Calculations on ordered BaSe0.25S0.75 in P2/m, No. 10 with r2SCAN+rVV10 yield a m_h* along c of 0.24 mₑ, a hole eff. mass (b direction) of 1.6 mₑ and a hole effective mass along [100] of 2.0 mₑ.
With r2SCAN+rVV10, we obtain for RbTlCl2F2 in Cmcm, No. 63 a hole effective mass along [100] of 1.6 mₑ, a hole eff. mass (b direction) of 1.8 mₑ and a m_h* along c of 6.6 mₑ.
Calculations on NaSbTeO6 in P-31c with r2SCAN yield an in-plane (ab) hole effective mass of 8.1 mₑ and a m_h* along c of 3.4 mₑ.
Calculations on MnMoF6 in P-1, No. 2 with r2SCAN+U yield a m_h* along [11−1] of 2.4 mₑ, a hole effective mass at 8° from [1−1−1] of 21 mₑ and a hole effective mass at 11° from [1−11] of 30 mₑ.
With r2SCAN, we obtain for CsTlW2O8 in P-3m1, No. 164 an in-plane (ab) hole effective mass of 4.5 mₑ and a m_h* along c of 4.4 mₑ.
With r2SCAN, we obtain for BaZn(SeO4)2 in R-3 an in-plane (ab) hole effective mass of 4.2 mₑ and a m_h* along c of 8.3 mₑ.
With r2SCAN+rVV10, we obtain for C3Se2Cl4 in P21/m, No. 11 a hole eff. mass (b direction) of 0.53 mₑ, a hole effective mass at 2° from [101] of 3.9 mₑ and a hole effective mass at 27° from [10−1] of 23 mₑ.
With r2SCAN, we obtain for LiAg2PuO4 in P2/m, No. 10 a hole eff. mass (b direction) of 1.6 mₑ, a hole effective mass along [100] of 5.3 mₑ and an out-of-plane hole effective mass (⊥ ab) of 17 mₑ.
Calculations on Bi2TiO5 in C2/c, No. 15 with r2SCAN yield a hole eff. mass (b direction) of 3.7 mₑ, an effective hole mass along a direction tilted 10° from the normal to the b–c plane of 3.8 mₑ and a hole mass 10° off the c-axis of 49 mₑ.
Calculations on Ag3PO4 in C2/c, No. 15 with r2SCAN yield a m_h* (21° from c*) of 1.2 mₑ, a hole eff. mass (b direction) of 2.1 mₑ and a hole effective mass m_h* at 21° from [100] of 2.3 mₑ.
With r2SCAN+rVV10, we obtain for Rh2Te2IBr in Cm, No. 8 an effective hole mass along a direction tilted 4° from the normal to the b–c plane of 0.60 mₑ, a hole eff. mass (b direction) of 1.1 mₑ and a hole mass 4° off the c-axis of 2.4 mₑ.
Calculations on Cd3Ga2Te6 in C2, No. 5 with r2SCAN+rVV10 yield a hole mass 3° off the c-axis of 0.37 mₑ, a hole eff. mass (b direction) of 0.67 mₑ and an effective hole mass along a direction tilted 3° from the normal to the b–c plane of 2.0 mₑ.